Simulation summary

HSEsol predicts that WPdPt [Cmcm] (+3.6% biaxial strain in the (100) plane) has a density of states within about 0.2 eV of the Fermi level of 0.499 states/eV per atom, an energy relative to the unstrained cell of 70.16 meV/atom and a mean in-plane stress, positive in tension of 20.20 GPa. PBEsol+DMFT gives Ti₃ZnAlIn [I4/mmm] a largest lasting moment of a d shell in the paramagnet of 0.434 μB, a largest instantaneous moment of a d shell of 1.733 μB and a mass enhancement of the quasiparticles of 1.444. PBEsol predicts that Heusler MnNi₂Al (remark: without LO-TO splitting) has a top optical phonon of 325 cm⁻¹. revTPSS predicts that Cd₂SnGeP₄ [I4̄] (+2.4% biaxial strain in the (100) plane) has a calculated smallest direct gap of 0.579 eV. LDA predicts that TiAgCuSn [F4̄3m] has an energy of formation of 0.00 eV per atom. optB88-vdW predicts that Sr₄Ir₄CdInSi₂ [I4mm] has a density of states within about 0.4 eV of the Fermi level of 0.415 states/eV per atom. PBEsol predicts that InGa₄AlSb₆ [P3m1] has an energy of formation of -0.09 eV per atom. HSE06 predicts that YAuO₂ [P6₃/mmc] has a calculated band gap of 3.65 eV. r2SCAN predicts that gold(III) phosphate [I4̄] (remark: without LO-TO splitting) has a top optical phonon of 1014 cm⁻¹. HSE06 predicts that La₂Ni₃Ge [P6̄m2] (-0.5% biaxial strain in the (0001) plane) has a calculated band gap of 0.00 eV. HSE06 gives AlB₃N₃Sb [R3m] (on the lattice of AlB3N3As) a calculated band gap of 0.00 eV. HSE06 predicts that CuAu-ordered Ga₀.₅Al₀.₅N [P4̄m2] has a calculated band gap of 4.18 eV. rVV10 predicts that Si₂Se₃ [R3̄m] (remark: without LO-TO splitting) has a top optical phonon of 373 cm⁻¹. r²SCAN+SOC predicts that Hf2ZnN [P63/mmc] (at 1.5 GPa) has a volume of 15.3 Å³ per atom. r2SCAN gives ordered Ga₀.₂Al₀.₈N [Immm] (+1.5% uniaxial strain along [010]) a lattice constant a of 2.869 Å, a lattice constant b of 4.136 Å, a lattice constant c of 14.36 Å, a density of 4.829 g/cm³, a mean distance to the nearest neighbour of 2.017 Å and a shortest distance from Ga to its first shell of neighbours of 2.068 Å. LDA predicts that ordered Si₀.₅Ge₀.₅O₂ [Pnc2] (remark: doubtful: it includes the strain energy of another functional's geometry) has an energy of mixing from GeO2 and SiO2 in the Pbcn structure of 22.85 meV/atom.